Computed values

Al₄Se₃S in Cm (on the lattice of Ga4Se3S) was studied in rev-vdW-DF2, where its hole eff. mass (directional harmonic avg.) equals 0.408 m_0.
LiAgS in P4/nmm was studied in PBEsol (remark: doubtful), where its hole eff. mass (directional harmonic avg.) equals 1.058 m_0.
CdSn₂GeO₄ in Cm was studied in PBEsol, where its hole eff. mass (directional harmonic avg.) equals 1.564 m_0.
Ba₂OI₂ in Cmmm was studied in RPBE (remark: doubtful), where its hole eff. mass (directional harmonic avg.) equals 1.436 m_0.
LiBSiO4 in I-4 (on the lattice of LiBGeO4) was studied in r2SCAN (remark: doubtful), where its hole eff. mass (directional harmonic avg.) equals 2.498 m_0.
Within optB88-vdW, ZrHfO₄ in I4̄m2 (+3% biaxial strain in the (001) plane, other dimensions held) (remark: doubtful) is found to have a hole eff. mass (directional harmonic avg.) of 1.957 m_0.
Within r2SCAN, PbMgSeTe in R3m is found to have a hole eff. mass (directional harmonic avg.) of 0.297 m_0.
Within PBE, SiO2 in Fd-3m (+2.4% uniaxial strain along [001]) (remark: doubtful) is found to have a hole eff. mass (directional harmonic avg.) of 1.397 m_0.
Within PBEsol+D3(BJ), Ga4TeSeS2 in P3m1 is found to have a hole eff. mass (directional harmonic avg.) of 0.231 m_0.
Within LDA, HfTi₃O₈ in P2/m (-0.5% biaxial strain in the (100) plane) is found to have a hole eff. mass (directional harmonic avg.) of 2.258 m_0, an E_strained − E_unstrained of 0.584 meV per atom and a mean biaxial stress (tension positive) of -1.570 GPa.
Within PBEsol, K2TaVO6 in Amm2 (-0.75% biaxial strain in the (001) plane) (remark: doubtful) is found to have a hole eff. mass (directional harmonic avg.) of 1.516 m_0.
Within PBE, HfZrTi2O8 in C222 (+2% biaxial strain in the (100) plane) (remark: doubtful) is found to have a hole eff. mass (directional harmonic avg.) of 3.220 m_0.
CdHgZn₂S₄ in P3m1 (+3% biaxial strain in the (0001) plane) was studied in PBEsol, where its hole eff. mass (directional harmonic avg.) equals 0.344 m_0, its E_strained − E_unstrained equals 12.44 meV per atom and its mean biaxial stress (tension positive) equals 3.056 GPa.
Ga₃Sc₂AlPN₅ in P3 (+4.5% biaxial strain in the (11-20) plane, other dimensions held) was studied in PBEsol, where its hole eff. mass (directional harmonic avg.) equals 0.436 m_0, its E_strained − E_unstrained equals 52.33 meV per atom and its mean biaxial stress (tension positive) equals 12.94 GPa.
GeSi3O8 in Cmmm (+3% biaxial strain in the (001) plane) was studied in PBE, where its hole eff. mass (directional harmonic avg.) equals 1.430 m_0.
Within LDA, Li₄PCl in R3̄m (+1% biaxial strain in the (0001) plane) is found to have a hole eff. mass (directional harmonic avg.) of 0.452 m_0, an E_strained − E_unstrained of 0.908 meV per atom and a mean biaxial stress (tension positive) of 0.833 GPa.
A sheet of NaSbSeTe was studied in PBEsol, where its hole eff. mass (directional harmonic avg.) equals 0.109 m_0.
Within PBEsol, Ba₂ScNbO₆ in P4/mmm (+1% uniaxial strain along [110]) (remark: doubtful) is found to have a hole eff. mass (directional harmonic avg.) of 1.623 m_0.
HfZrSnO₆ in P3m1 was studied in PBEsol, where its hole eff. mass (directional harmonic avg.) equals 0.971 m_0.
Within optB88-vdW, SnGeSSe in Pmc21 is found to have a hole eff. mass (directional harmonic avg.) of 0.400 m_0.
A two-dimensional structure of CPH₆F was studied in TPSS, where its hole eff. mass (directional harmonic avg.) equals 3.115 m_0.
Within PBE, MgTiO₃ in C2/m is found to have a hole eff. mass (directional harmonic avg.) of 2.253 m_0.
trigonal Se in P3₂21 was studied in PBE+D3(BJ) (remark: doubtful: it relaxed to a cell whose proportions differ from the given one's by over 8%), where its hole eff. mass (directional harmonic avg.) equals 0.234 m_0. Measurements on it find a hole mass of 1.4 m_e (trigonal, density-of-states).
CdZn3S4 in P3m1 (+2% biaxial strain in the (0001) plane, other dimensions held) was studied in PBEsol, where its hole eff. mass (directional harmonic avg.) equals 0.443 m_0, its E_strained − E_unstrained equals 7.626 meV per atom and its mean biaxial stress (tension positive) equals 3.054 GPa.